Calculated properties

YPdGe$_2$ (space group R$\bar{3}$m)
functional: r2SCAN
nearest-neighbour Pd–Ge distance: 2.56 angstrom
nearest-neighbour Y–Ge distance: 2.94 angstrom